crystal & space group & theory & me* [m_0] \\
\hline
ordered Cd0.8Hg0.2Te & I-4 & PBEsol & 0.03 \\